According to r2SCAN+rVV10, CuBiSrTe3 (space group P21/m) has a gap slope with pressure of 62.1 meV/GPa, a computed gap slope with log volume of -2.30 eV, a computed least direct gap slope with log volume of -2.44 eV and a hydrostatic bulk modulus of 37.1 GPa.
According to r2SCAN, Gd2RuAl3 (space group P63/mmc) has an interband ε2 (3 eV) of 14 and an interband ε2 (5 eV) of 7.2.
According to r2SCAN, Nb2CuSi2 (space group Immm) has a nearest neighbours (Cu–Si) of 2.31 Å and a nearest neighbours (Nb–Si) of 2.67 Å.
According to r2SCAN+U, Fr3NpCl6 (space group C2/m) has a volume of 42 Å³/atom.
At the r2SCAN level, In4Ag4Ba3 (space group C2/m) shows a formation energy of -0.4 eV/atom.
At the r2SCAN level, Al3PmSrO7 (space group Cmm2) shows a formation energy of -3.4 eV/atom.
According to r2SCAN+U+rVV10 shifted to the HSE06 gap, CrN6H18I7 (space group C2/m) has a computed onset above band gap of 0.15 eV, an onset of direct absorption at 10 per μm of 2.55 eV, a direct absorption at 589 nm of 0.00 per μm and an efficiency of an ideal solar cell 0.5 μm thick by direct absorption of 12.0 %.
According to r2SCAN+rVV10 shifted to the HSE06 gap, Hf2Se3S (space group Pmn21) has a computed onset above band gap of 0.91 eV, an onset of direct absorption at 10 per μm of 2.33 eV, a direct absorption at 589 nm of 0.44 per μm and an efficiency of an ideal solar cell 0.5 μm thick by direct absorption of 15.5 %.
According to r2SCAN+rVV10, Rh3PdTe8 (space group C2/m) has an electrons per atom (filled shells, Te 5p) of 4.1 and a band centre from the Fermi level (filled shells, Te 5p) of -3.25 eV.
According to r2SCAN, InCu4La (space group F-43m) has a bulk modulus of 100 GPa.
According to r2SCAN+rVV10 shifted to the HSE06 gap, C12H13NO5 (space group P-1) has a refractive index at long wavelengths of 1.76, an electronic permittivity of 3.10, a refractive index at 589 nm of 1.82, a birefringence at long wavelengths of 0.450, a birefringence at 589 nm of 0.541 and a Abbe number of 14.
At the r2SCAN level, Pd2YGeSi (space group I4mm) shows a mean Bader charge (Y) of 1.78 e, a mean Bader charge (Pd) of -0.76 e, a mean Bader charge (Ge) of -0.46 e and a mean Bader charge (Si) of 0.19 e.
According to r2SCAN, AgPO2F2 (space group C2/c) has an electrons per atom (filled shells, Ag 4d) of 9.9, a band centre from the valence band top (filled shells, Ag 4d) of -1.56 eV, an electrons per atom (filled shells, P 3p) of 1.0, a band centre from the valence band top (filled shells, P 3p) of -6.99 eV, an electrons per atom (filled shells, O 2p) of 5.0 and a band centre from the valence band top (filled shells, O 2p) of -4.27 eV.
According to r2SCAN, RhMg8 (space group I4/mmm) has a formation energy of -0.1 eV/atom.
According to r2SCAN, Sm4Ge3S12 (space group R3c) has a volume of 22 Å³/atom.
At the r2SCAN level, Ir4Tm3Ge13 (space group Pm-3n) shows a mean Bader charge (Tm) of 1.70 e, a mean Bader charge (Ir) of -1.20 e and a mean Bader charge (Ge) of -0.02 e.
At the r2SCAN level, Ga3Pt4NiCa2 (space group P-4m2) shows a field gradient Vzz (Ca) of 1.55 ×10²¹ V/m², a field gradient's asymmetry (Ca) of 0.19, a quadrupole coupling size (Ca) of 1.53 MHz, a highest NQR line (Ca) of 0.327 MHz, a field gradient Vzz (Ni) of -1.18 ×10²¹ V/m² and a field gradient's asymmetry (Ni) of 0.00.
At the r2SCAN level, AlAu2Cu4 (space group I4/mmm) shows an interband ε2 (0.5 eV) of 79, an interband ε2 (0.75 eV) of 58, an interband ε2 (1 eV) of 44, an interband ε2 (1.25 eV) of 25, an interband ε2 (1.5 eV) of 14 and an interband ε2 (2 eV) of 9.2.
At the r2SCAN level, HTT CuLa2O4 shows a quadrupole coupling size (Cu) of 47.7 MHz and a highest NQR line (Cu) of 23.9 MHz.
According to r2SCAN, AgAuP3 (space group C2/m) has a bulk over shear modulus of 3.16, a longitudinal sound speed of 4.12 km/s, a transverse sound speed of 1.94 km/s, a mean sound speed of 2.19 km/s, a Debye temperature of 242 K and a minimum lattice thermal conductivity of 0.61 W/(m K).
According to r2SCAN, Tb (space group P63/mmc) (remark: metallic, and in good metals electrons carry most of the heat) has a bulk over shear modulus of 1.53, a longitudinal sound speed of 2.98 km/s, a transverse sound speed of 1.76 km/s, a mean sound speed of 1.95 km/s, a Debye temperature of 183 K and a minimum lattice thermal conductivity of 0.36 W/(m K). Experiment gives Tb (hcp, P63/mmc) a longitudinal speed of sound of 2920 m/s. Experiment gives Tb (α', Cmcm) a Debye temperature of 177 K (from elastic constants, value at 0 K).
At the r2SCAN shifted to the HSE06 gap level, InAgGeS3 (space group Cmcm) shows a computed onset above band gap of 0.14 eV, an onset of direct absorption at 10 per μm of 2.62 eV, a direct absorption at 589 nm of 2.5 per μm and an efficiency of an ideal solar cell 0.5 μm thick by direct absorption of 22.8 %.
According to HSE06, CrCsF3 (space group I4/mcm) has a sizes of the largest moments within atomic spheres (Cr) of 3.09 μB.
According to r2SCAN, Sn2TaTi5 (space group P-4m2) has a log moment slope with log volume of 2.27 and a hydrostatic bulk modulus of 123 GPa.